Computed values

Compound & Symmetry & Case & Theory & Remark & Result & measured \\
\hline
orthorhombic MnCoSi & Pnma & - & r²SCAN & - & gain of a spin spiral over the lowest collinear order 0.0 meV per magnetic atom; twist of the spin spiral 0 ° per nm; angle from collinear of the spiral's nearest spins that turn 0.00 ° & - \\
monoclinic Y2MgO4 & No. 11 & - & r²SCAN & - & density 4.46 g/cm³; energy above competing phases 122 meV/atom; cohesive energy 6.54 eV/atom & - \\
orthorhombic BeAl2O4 & No. 62 & - & HSE06 & - & formation energy -3.09 eV per atom & formation enthalpy -2300.8 kJ/mol (chrysoberyl, 298.15 K) \\
cubic LiReO4 & No. 217 & - & r²SCAN & - & calculated band gap 4.92 eV & - \\
orthorhombic LiBiCdGeTe4 & No. 47 & - & r²SCAN+rVV10 & - & shear modulus 30 GPa; Young's modulus 75 GPa & - \\
1T-TiSe2 & No. 164 & orbitals: Se Ti & r²SCAN+rVV10 & - & share of Se s in the states at a free layer's Fermi level 1 %; share of Se p in the states at a free layer's Fermi level 23 %; share of Ti s in the states at a free layer's Fermi level 1 %; share of Ti d in the states at a free layer's Fermi level 73 % & - \\
cubic NiPd6Te & No. 225 & - & GGA-PBEsol & - & bulk modulus 181 GPa & - \\
orthorhombic NiGaSbS4 & No. 62 & - & r²SCAN+rVV10 & - & density 4.27 g/cm³; energy above competing phases 55 meV/atom; cohesive energy 3.80 eV/atom & - \\
tetragonal Ti6VTc3O20 & No. 109 & - & r²SCAN+U & - & calculated band gap 0.76 eV & - \\
monoclinic Mg2Pd3Ti2O12 & No. 12 & - & r²SCAN+U & - & bulk modulus 109 GPa & - \\
LiScO2 & I41/amd & - & HSE06 & - & calculated least direct gap 5.79 eV & - \\
rhombohedral Ga2Al10O17 & No. 160 & - & r²SCAN & - & formation energy -3.03 eV per atom & - \\
monoclinic TiMo4Ga2 & No. 6 & - & r²SCAN & - & volume 15.1 Å³ per atom & - \\
TbV4Fe8 & I4/mmm & - & r²SCAN & - & volume 13.6 Å³ per atom & - \\
orthorhombic TiInC & No. 63 & - & r²SCAN & - & magnetic moment 0.00 μB per atom & - \\
monoclinic InC2 & No. 14 & - & r²SCAN+rVV10 & - & density 5.26 g/cm³; energy above competing phases 16 meV/atom; cohesive energy 6.01 eV/atom; states at Fermi level 0.17 per eV per atom & - \\
L21 Fe2NbAl & - & (111)-oriented surface, nonmagnetic calculation & r²SCAN & may be polar & surface energy 3.52 J/m² & - \\
trigonal ZnW2O5 & No. 156 & - & r²SCAN & - & formation energy -1.94 eV per atom & - \\
hexagonal CaIn2 & No. 194 & - & r²SCAN & - & bulk modulus 45 GPa & - \\
IrMoO5 & P-1 & - & r²SCAN+rVV10 & the magnetic order is undecided & largest atomic moment 0.16 μB; magnetisation 0.01 T; size of the spin polarisation at Fermi level 22 %; lead of parallel spins over the best other order 3 meV per magnetic atom & - \\
trigonal MgBe2As2 & No. 164 & - & diffusion Monte Carlo on cohesion (with LDA's fixed nodes) & - & cohesive energy by diffusion Monte Carlo 3.24 eV per atom & - \\
Mg2Cd5FeSn4O16 & P1 & - & r²SCAN+U & - & bulk modulus 143 GPa & - \\
trigonal TaTc2O9 & No. 164 & temperature: 300 & PET-MAD, anharmonic (SCPH), on a structure that the potential relaxed and DFT didn't & - & lowest static frequency in the superlattice at 300 K by SCPH in a learned potential -48 cm⁻¹; static frequency of the softest mode that doubles the cell at 300 K by SCPH in a learned potential -45 cm⁻¹; static frequency of the lowest optical mode at Γ, if it's polar, at 300 K by SCPH in a learned potential 118 cm⁻¹; anharmonicity σ, with zero-point motion, at 300 K by SCPH in a learned potential 0.49; anharmonicity σ, without zero-point motion, at 300 K by SCPH in a learned potential 0.53 & - \\
rhombohedral NiTa2O6 & No. 146 & - & r²SCAN+U & - & formation energy -2.74 eV per atom & - \\
Cu3AlAs2 & P31m & - & r²SCAN+rVV10 & - & volume 16.5 Å³ per atom & - \\
tetragonal FeIr4Al3 & No. 123 & - & r²SCAN & - & formation energy -0.83 eV per atom & - \\
Fe4Rh2O9 & P-3c1 & - & r²SCAN & - & density 6.23 g/cm³; energy above competing phases 15 meV/atom; cohesive energy 5.08 eV/atom & - \\
AgAsSe3 & P21/c & - & r²SCAN+rVV10 & - & calculated least direct gap 0.81 eV & - \\
ThScFe2C2 & P-4m2 & - & r²SCAN & - & largest atomic moment 1.96 μB; magnetisation 0.00 T; size of the spin polarisation at Fermi level 0.00 %; lead of parallel spins over the best other order -186.1 meV per magnetic atom & - \\
TiW2O6 & Pbcn & - & r²SCAN+U & - & volume 11.2 Å³ per atom & - \\
LaMnF6 & P42/m & - & r²SCAN+U & - & formation energy -3.60 eV per atom & - \\
tetragonal Ni5Pd30B4 & No. 87 & - & GGA-PBEsol & - & bulk modulus 197 GPa & - \\